Computed values

r2SCAN+rVV10 gives the band of the O-H stretch of weakly hydrogen-bonded OH bonded to Si (the higher in wavenumber of 2 such; 2 modes per cell) at the reacting site before the step O-H* + SiMe3(OEt) → O-SiMe2(OEt)* + CH4 on (101)-oriented alpha-cristobalite SiO2 with 4.9 Q3 Si-OH surface sites per nm² (cell area 1.6 nm²) (remark: such values missed their lab check in r2SCAN+rVV10) an intensity-weighted harmonic frequency ΣI_iω_i/ΣI_i of 3773 cm^-1 and a harmonic wavenumber ν̃ of the deuterated analogue (D instead of H) of 2748 cm^-1.